Computed values

Task: estimate the ωB97X-D3(BJ) result for the reactant complex of the gas-phase silylation Ti(N(CH3)2)4 + SiH4 → Ti(N(CH3)2)3(SiH3) + HN(CH3)2 (singlet).
Answer: H-N distance (bond that the reaction forms) 2.89 Å and H-N Mayer bond order (bond that the reaction forms) 0.00

Q: What does HSE06 give for a N dopant on an O site ($\mathrm{N_{O}}$) in monoclinic zirconia (on the 4e site with 3 Zr + 1 O neighbours at a mean 2.21 Å) (remark: a charge may not be stable; the host's gap may be too narrow; not checked against measurements)?
A: The transition level above valence band (+1/0) is 2.02 eV, the transition level below conduction band (+1/0) is 3.25 eV, the transition level above valence band (0/-1) is 2.06 eV and the transition level below conduction band (0/-1) is 3.21 eV.

Q: What does r2SCAN give for an O atom (bonded to 4 Zn; 3.25 Å from the defect) at interstitial H (charge -1; as a hydroxyl; nearest metals Zn at 2.4 Å, Zn at 2.4 Å, Zn at 2.6 Å, Zn at 2.6 Å and Zn at 3.3 Å) in amorphous Ga-Zn-O with Ga:Zn = 1:5 (remark: such values missed their lab check; a learned potential made the glass; it may ionize in a larger cell; metals trap two of the electrons, and in HSE06 such forms are almost never as stable as charge +1; includes a lasting rearrangement of the glass; the sign means little, as η is near 1)?
A: The quadrupole coupling C_Q of ¹⁷O is -2.56 MHz and the field-gradient asymmetry η is 0.91.

Task: estimate the transition-state theory on ωB97M-V//r²SCAN+rVV10 result for the reaction [C4H10N]H* + Ru(EtCp)2 → [C4H10N]Ru(EtCp)* + EtCpH (Ru(EtCp)2 = bis(ethylcyclopentadienyl)ruthenium) at a full inhibitor layer of butylamine (bound by BuNH2 → C4H11N*; 1.7 per nm²), less one molecule per cell, on amorphous Si$_3$N$_4$ surface with 4.3 NH$_2$ nm⁻² and 4.3 NH nm⁻² (1.16 nm² cell, gas at 10 Pa) (remark: not checked against measurements; from a constrained structure, not a true saddle; its edge-sharing tetrahedra may be unusually reactive; one patch of a glass that a learned potential made; the slab has a lower form; with estimated vibrations).
Answer: log10 of the rate constant of the reaction from the adsorbed state in s⁻¹ (250 °C) -35.9

Q: What does rev-vdW-DF2//r²SCAN+rVV10 give for the reaction O-H* + O-ZrCl3* → (O)2ZrCl2* + HCl (later ligand exchange; following O-H* + ZrCl4 → O-ZrCl3* + HCl; the grafted Zr is bonded to one O and one OH of the surface) on non-crystalline InGaZnO$_4$ with 6.9 surface OH per nm² (1.16 nm² cell) (remark: not checked against measurements; one patch of a glass that a learned potential made)?
A: The reaction energy (to the separated products) is 1.34 eV.

Task: estimate the r2SCAN result for Si hopping between interstitial positions in anatase (titanium dioxide) (path: the lowest for long-range travel, charge +4) (remark: not checked against measurements).
Answer: lowest principal value of the saddle's elastic dipole less the ground state's orientation average (positive if it expands the crystal) -4.4 eV, middle principal value of the saddle's elastic dipole less the ground state's orientation average (positive if it expands the crystal) -3.4 eV and highest principal value of the saddle's elastic dipole less the ground state's orientation average (positive if it expands the crystal) -0.3 eV

Q: What does ωB97M-V/C-PCM//B3LYP-D4 give for Si(OH)F$_2$–OSiH$_3$ + H2O (aqueous Si–O cleavage, SiO$_2$ cluster model) (3 further explicit waters, in pure water, associative path) (remark: this method missed its lab check; in ωB97M-V/SMD it lies below a neighboring minimum, so is no barrier from that side)?
A: The Gibbs energy of the second transition state relative to the separated reactants (H transfer, 25 °C) is 35.3 kJ/mol.

Q: What does rev-vdW-DF2 give for an adlayer of atomic Cu on Cu(111) (0.9 nm² cell) (remark: lies above a mixture of thinner and denser layers in rev-vdW-DF2)?
A: The work function (20.0 per nm²) is 5.11 eV and the mean Bader charge per adsorbate (20.0 per nm²) is -0.02 e.

Task: estimate the r2SCAN result for an O atom (bonded to 2 Ga and 1 Zn; 3.31 Å from the defect) at an O vacancy holding one H (charge -1; as H on metal; the missing O was bonded to 1 In, 1 Ga and 1 Zn; nearest metals Zn at 1.5 Å, Ga at 1.6 Å, In at 2.4 Å, Ga at 3.1 Å and Zn at 3.3 Å) in amorphous multicomponent oxide with In, Ga and Zn cations in a mole ratio of 1:3:2 (remark: not checked against measurements; a learned potential made the glass; the structure isn't a minimum in HSE06; metals trap two of the electrons, and in HSE06 such forms are almost never as stable as charge +1; without the cell's charged background, about 0.2 eV higher per unit of positive charge; with the core hole its sign may differ).
Answer: initial-state O 1s binding-energy shift (relative to its element's mean in the defect-free film) 0.27 eV and initial-state O 1s binding-energy shift (relative to the same atom without the defect) 0.13 eV

Q: What does PBEsol give for T2-phase Ta$_5$GeB$_2$ (r2SCAN structure)?
A: The product ρλ of resistivity and mean free path (constant mean free path, along a) is 18.0 ×10⁻¹⁶ Ω m², the product ρλ of resistivity and mean free path (constant mean free path, along c) is 22.0 ×10⁻¹⁶ Ω m² and the product ρλ of resistivity and mean free path (constant mean free path, from the conductivity's mean over directions) is 19.2 ×10⁻¹⁶ Ω m².

Q: What does HSE06 on r²SCAN+rVV10 geometries give for wurtzite AlN with 25% La on the cation sublattice (stress-free, one quasi-random Al36La12N48 cell, uniform polarization reversal through the layered hexagonal structure)?
A: The theoretical band gap (at the transition state) is 2.39 eV.

Q: What does transition-state theory on r²SCAN+rVV10 give for the reaction RuCp2 → C10H9Ru* + H* (by C-H scission; RuCp2 = bis(cyclopentadienyl)ruthenium) on bare W(110) (1.13 nm² cell, gas at 10 Pa) (remark: this method missed its lab check on sticking probabilities; crowded by its periodic images; the adsorbed molecule has a nearly broken bond; with estimated vibrations)?
A: The Arrhenius activation energy of the reaction from the adsorbed state (250 °C) is 0.06 eV, the log10 of the prefactor of the reaction from the adsorbed state in s⁻¹ (250 °C) is 13.1 and the log10 of the rate constant of the reaction from the adsorbed state in s⁻¹ (250 °C) is 12.5.